First-principles data

Within r2SCAN+rVV10 with HSE06 band edges, interstitial H in Cd8Te7Se (space group F-43m) is found to have a transition level above valence band (+1/-1) of 1.10 eV and a transition level below conduction band (+1/-1) of 0.29 eV. The point defect Hf_Sc in Sc₂(SeO₃)₃ (space group P6₃/m) was studied in HSE06, where its transition level above valence band (+1/-1) equals 4.17 eV and its transition level below conduction band (+1/-1) equals 1.54 eV.